{"formula": "a free-standing (011) film of 7 cation layers cut from monoclinic (P21/c) HfO2", "case": "bare", "xc": "r2SCAN+rVV10", "remark": "not checked against measurements", "tensile surface stress along the 5.09 Å in-plane lattice vector (compression negative) [N/m]": -0.56, "surface stress perpendicular to the 5.09 Å cell edge (tensile positive) [N/m]": 3.97, "magnitude of the surface shear stress along the 5.09 Å cell edge [N/m]": 0.08}